First-principles data

Bi-I, (11-20)-oriented surface, 9.1-Å-thick slab by GGA-PBEsol => work function 4.03 eV [expt.: Bi (R-3m): work function 4.22 eV (photoelectric)]
hafnium zirconium titanium nitride (Hf3ZrTi2N6) in C2/m, (100)-oriented surface, 9.4-Å-thick slab by r²SCAN => work function 2.91 eV
CoNiGeSi, (001)-oriented film, film thickness ~9 Å, plane indexed on the ordered lattice by GGA-PBEsol => work function 4.54 eV
fcc Ti, (001)-oriented surface, 8.2-Å-thick slab by GGA-PBE => work function 3.99 eV [expt.: Ti (hcp, P63/mmc): work function 4.33 eV]
cobalt nickel silicide (CoNiSi4) in Pmmn, (100)-oriented surface, 7.5-Å-thick slab by DFT-LDA => work function 5.23 eV
niobium tin sulfide (Nb3SnS8), isolated sheet by GGA-PBEsol => work function 5.43 eV
titanium iridium oxide (TiIrO4) in Cmmm, (100)-oriented surface, 9.6-Å-thick slab by RPBE => work function 5.68 eV
Pb3Si2C3, neutral Pb vacancy defect (next to 3 C) in a sheet, 32 atoms per supercell by GGA-PBE (remark: doubtful) => work function 3.88 eV
W-Ag compound W2Ag in P-3m1, (11-20)-oriented surface, 6.9-Å-thick slab by r²SCAN => work function 4.89 eV
hafnium germanide (Hf3Ge2) in P4/mbm, (100)-oriented surface, 7.1-Å-thick slab by GGA-PBE => work function 3.96 eV
protactinium antimonide (PaSb2), (100)-oriented film, thickness ≈ 9 Å, Pb substituted for the outermost Sb by r²SCAN (remark: doubtful) => work function 3.84 eV
Sb2Se3, neutral Sb vacancy defect (3-fold site) in a sheet, 30 atoms per supercell by GGA-PBE (remark: doubtful) => work function 5.28 eV
Ta-W-Mo compound Ta2WMo2 in C2/m, (100)-oriented surface, 19.4-Å-thick slab by GGA-PBEsol => work function 4.06 eV
dhcp Au, (0001)-oriented surface, 7.2-Å-thick slab by GGA-PBEsol => work function 5.40 eV [expt.: Au (Fm-3m): work function 5.2 eV (polycrystal)]
titanium tin selenide (TiSnSe4), isolated sheet by RPBE+SOC => work function 5.59 eV
tetragonal WSi2, (100)-oriented surface, 4.8-Å-thick slab by WC => work function 5.03 eV [expt.: WSi2 (I4/mmm): work function 4.7 eV (approximate mid-value of reported values)]
vanadium niobium carbide (VNbC2) in P4/mmm, (110)-oriented surface, 6.5-Å-thick slab by GGA-PBE => work function 3.75 eV
NbMo in Pm-3m, (110) surface, 9.1 Å film by RPBE => work function 3.92 eV
Ta in Im-3m, (110)-oriented surface, 11.7-Å-thick slab by GGA-PBE => work function 4.74 eV [expt.: work function 4.8 eV (single crystal, (110) face, linear temperature fit extrapolated to 0 K, thermionic emission)]
W2Mo2Te7Se, isolated sheet by MS2 (remark: doubtful) => work function 4.68 eV
Hf-Mo compound HfMo in Cmmm, (010)-oriented surface, 7.4-Å-thick slab by rev-vdW-DF2 => work function 4.45 eV
WCo3 in Pm-3m, (111) surface, 8.3 Å film by revPBE => work function 4.68 eV
Nb-Al compound NbAl5 in P6_322, (10-10)-oriented surface, 4.3-Å-thick slab by GGA-PBE => work function 4.14 eV
indium selenide (InSe), Cd on the In site in a sheet, site fraction 1/16 by vdW-DF-cx => work function 5.47 eV